Crystal	Space group	System	Theory	Remark	DD-RSH-CAM ionization energy (IE) of the lowest-energy facet [eV]	DD-RSH-CAM electron affinity [eV]
K6TeS2	Immm	(101)-oriented surface	DD-RSH-CAM, as a correction to r2SCAN	-	4.49	0.24
Ba2SnB6O6S6	R-3	(01-15)-oriented surface	DD-RSH-CAM, with the vacuum from r2SCAN	-	5.95	1.67
BaAlGeN3	P21	(100)-oriented surface	DD-RSH-CAM, as a correction to r2SCAN	-	4.08	-0.56
Cs3SnF5	Ibam	(010)-oriented surface	DD-RSH-CAM, as a correction to r2SCAN	-	5.96	1.17
Cs8Pb7SnO12	Pm	(011) surface	DD-RSH-CAM, as a correction to r2SCAN	a learned potential puts a cut that couldn't be used 0.31 J/m² lower	4.62	0.35
strontium nitride fluoride	R-3m	(10-14)-oriented surface	DD-RSH-CAM, as a correction to r2SCAN	about 0.6 eV more on a face of like energy	3.48	-0.03
Mg2PN3	Cmc21	(100) surface	DD-RSH-CAM, as a correction to r2SCAN+rVV10	about 1.2 eV more on a face of like energy	4.83	-1.23